Computed values

Calculations on ordered ZnSe0.5S0.5 (P-4m2) with PW91 (remark: doubtful: it includes the strain energy of another functional's geometry) yield an energy of mixing from ZnS and ZnSe in the F-43m structure of 10.97 meV/atom.
With PET-OMat-S (machine-learned potential), we obtain for Zn4SeS3 (P-43m) an energy of mixing from ZnS and ZnSe in the F-43m structure of 7.930 meV/atom.